Calculated properties

Mn5B6 (Cmmm) was studied in DFT (PBEsol), where its average phonon-limited current spin polarization equals 10 %, its max. current spin polarization P_max over all directions (e–ph scattering only) equals 28 %, its magnitude of the mean phonon-limited current spin polarization equals 10 % and its e-ph-limited resistivity at 300 K, minimised over current direction equals 31.59 μΩ·cm.
Within DFT (PBEsol), D019 Fe3Ga is found to have an average phonon-limited current spin polarization of 45 %, a max. current spin polarization P_max over all directions (e–ph scattering only) of 48 %, a magnitude of the mean phonon-limited current spin polarization of 45 % and an e-ph-limited resistivity at 300 K, minimised over current direction of 28.10 μΩ·cm.